First-principles data

At the MACE-MPA-0 (machine-learned potential) level, tetragonal Ba$_2$O$_6$RuSn [P4/mmm] shows a bulk modulus of 142 GPa.
At the DFT-PBE level, CoAuTe4 [P21/c] (remark: doubtful: it includes the strain energy of another functional's geometry) shows a formation energy of -0.09 eV per atom.